Computed values

p(2×2) asymmetric-dimer reconstruction of clean Si(100), Sn atom (in Cl2Sn; bonded to 2 Cl, and to Si of the surface) of reacted SnCl4 (split into Cl2Sn (on Si) and 2 × Cl (on Si)), 0.85 nm⁻² coverage | r²SCAN ΔSCF on r²SCAN+rVV10 geometries (remark: its lab check passed, but had no case like this; its calibration, in a metal, may not carry over; other products may be lower; less sure, as electrons probably drifted into a level that the hole pulls down) | Sn 3d5/2 BE (vs. E_vac of the adsorbate-free surface, one-point calibration to experiment): 491.81 eV
bare rutile SnO2(110), surface Sn atom (bonded to 6 O; 1.2 Å below the surface's top heavy atom; one of 6 alike) | PBEsol ΔSCF on r²SCAN+rVV10 geometries (remark: its lab check passed, but had no case like this; its calibration, in a metal, may not carry over) | vacuum-referenced Sn 3d5/2 core-level binding energy calibrated against one experimental peak: 492.12 eV
gaseous tetramethyltin (SnMe4), Sn atom (bonded to 4 C), molecule in isolation | PBEsol ΔSCF on r²SCAN+rVV10 geometries (remark: its calibration, in a metal, may not carry over) | vacuum-referenced Sn 3d5/2 core-level binding energy calibrated against one experimental peak: 491.18 eV
α-cristobalite SiO2(101) with 4.9 single silanols per nm², Sn atom (in Cl3H2HfO3Sn; bonded to 3 O, and to 2 O of the surface) of the adsorbed product of the step Sn-O-H* + HfCl4 → Sn-O-HfCl3* + HCl (earlier: SnCl4 binds at O-H and loses Cl as HCl, then H2O replaces the grafted group's Cl with OH, releasing HCl (three times)), coverage 0.61 per nm² | PBEsol ΔSCF on r²SCAN+rVV10 geometries (remark: its lab check passed, but had no case like this; its calibration, in a metal, may not carry over; the product may have lower forms) | Sn 3d5/2 BE (vs. E_vac of the adsorbate-free surface, one-point calibration to experiment): 493.52 eV
amorphous InGaZnO4 with 6.9 OH groups/nm², Sn atom (bonded to 4 N, and to O of the surface) of intact adsorbed Sn(NMe2)4, 0.86 nm⁻² coverage | HSE06 ΔSCF on r²SCAN+rVV10 geometries (remark: its lab check passed, but had no case like this; one small patch, and a learned potential made the glass; the surface is metastable, as it has a lower form; its calibration, in a metal, may not carry over; at best metastable, as a reacted form is lower) | Sn 3d5/2 BE (vs. E_vac of the adsorbate-free surface, one-point calibration to experiment): 492.00 eV
a-Al2O3/SnO(001) heterostructure, mean line of the regular Sn atoms inside the SnO in a stack | PBEsol ΔSCF on HSE06+D3(BJ) geometries (remark: one small model of the interface) | Sn 3d5/2 CEBE relative to E_v of SnO, calibrated using a single measured line: 486.43 eV
Ru(0001) slab with H adatoms in threefold fcc sites at full monolayer coverage, Sn atom (in C6H18N3Sn; bonded to 3 N, and to Ru of the surface) of reacted Sn(NMe2)4 (split into C6H18N3Sn (on Ru) and C2H7N (with H from the slab, with no bond to the surface)), 0.99 nm⁻² coverage | PBEsol ΔSCF on r²SCAN+rVV10 geometries (remark: its lab check passed, but had no case like this; its calibration, in a metal, may not carry over; other products may be lower) | BE(Sn 3d5/2) relative to the Fermi edge with single-line experimental calibration: 485.16 eV
bare NiAl(110), Sn atom (in ClSn; bonded to Cl, and to Ni of the surface) of reacted SnCl4 (split into Cl3Sn (on Al and Ni) and Cl (on Al and Ni)), coverage 1.08 per nm² | PBEsol ΔSCF on r²SCAN+rVV10 geometries (remark: its lab check passed, but had no case like this; its calibration, in a metal, may not carry over; other products may be lower) | BE(Sn 3d5/2) relative to the Fermi edge with single-line experimental calibration: 485.59 eV
hydroxyl-terminated α-Al2O3(0001) at a bridging OH coverage of 15.3 nm⁻², Sn atom (in F3Sn; bonded to 3 F, and to 2 O of the surface) of reacted SnF4 (split into F3HOSn (with OH from the slab, on O) and F (on Al)), 0.73 nm⁻² coverage | PBEsol ΔSCF on r²SCAN+rVV10 geometries (remark: its lab check passed, but had no case like this; its calibration, in a metal, may not carry over; other products may be lower; less sure, as electrons probably drifted into a level that the hole pulls down) | Sn 3d5/2 BE (vs. E_vac of the adsorbate-free surface, one-point calibration to experiment): 491.88 eV